orthorhombic Hg<sub>7</sub>S<sub>3</sub>Te<sub>4</sub> [Imm2] was studied in Stillinger-Weber (force field), where its cell volume per atom equals 29.7 Å3/atom.